Relaxed structures from a DFT study of the gas-phase abstraction VOCl3 + SiCl3 → VOCl2 + SiCl4

They can include metastable forms and fragments. Learned potentials proposed many of the starting structures.

The products' complex (6 Cl, 1 O, 1 Si and 1 V atoms, doublet), relaxed in ωB97X-D3(BJ):
9
pbc="F F F"
V 0.594 -1.822 -0.207
Cl 1.968 -2.882 1.141
Cl -1.584 -1.889 0.13
Cl -0.933 1.177 -1.787
O 1.062 -1.63 -1.666
Cl 0.337 3.497 0.196
Si -0.473 1.662 0.093
Cl -2.019 1.499 1.346
Cl 1.048 0.389 0.753
